Computed values

Calculations on K2RbBi (Fm-3m) with r²SCAN+D3(BJ) (remark: doubtful: it includes the strain energy of another functional's geometry) yield an energy of mixing from Rb3Bi and K3Bi in the Fm-3m structure of -24.62 meV/atom.